Computed values

Compound & Symmetry & System & Functional & Remark & Result & experimental value \\
\hline
ordered AlAs$_{0.2}$Sb$_{0.8}$ & I$\bar{4}$m2, #119 & - & r²SCAN & - & E$_{f}$ -0.31 eV per atom & - \\
ordered Mg$_{0.875}$Hg$_{0.125}$O & Pmmm, #47 & - & MVS & - & calculated lowest direct bandgap 3.390 eV & - \\
BeCu$_{2}$SnTe$_{4}$ & I$\bar{4}$, #82 & -1.6% uniaxial strain along [100] & r²SCAN & without LO-TO splitting & ω$_{max}$(Γ) 424 cm^-1 & - \\
Pd$_{6}$AgAu$_{3}$Sn$_{2}$ & Cm, #8 & - & MACE-MPA-0 (machine-learned potential) & - & volume 17.1 Å³/atom & - \\
PtIn2 & Fm-3m & -2.4% biaxial strain in the (111) plane & r²SCAN & - & a-axis lattice constant 6.367 Å; mass per unit volume 10.95 g/cm^3; average nearest-neighbour interatomic distance 2.742 Å; d$_{min}$(Pt–first shell) 2.742 Å; longest Pt–X distance (X = first-shell neighbor) 2.803 Å; relative change in the (111) interplanar spacing 2.883 % & unstrained PtIn2 (damiaoite, Fm-3m): density = 10.94 g/cm³ (given as specific gravity); unstrained PtIn2 (fluorite, Fm-3m): a = 6.353 Å \\
Tl$_{3}$TeCl & C2/m, #12 & - & rVV10 & without LO-TO splitting & ω$_{max}$(Γ) 128 cm^-1 & - \\
Hf$_{2}$AlC & R3m, #160 & - & r²SCAN-L & - & D(E) averaged from about 0.2 eV below to about 0.2 eV above E$_{F}$ 0.292 states/eV per atom; ⟨v$_{F}$⟩ 5.382 10⁵ m/s & - \\
Mn$_{2}$CoGa & F$\bar{4}$3m, #216 & - & OFR2 & doubtful: the run may have ended in a false, metastable or unconverged electronic or spin state & D(E) averaged from about 0.2 eV below to about 0.2 eV above E$_{F}$ 0.764 states/eV per atom; ⟨v$_{F}$⟩ 2.937 10⁵ m/s; spin polarization near the Fermi level -33.63 %; largest atomic spin magnetic moment 3.422 μB & - \\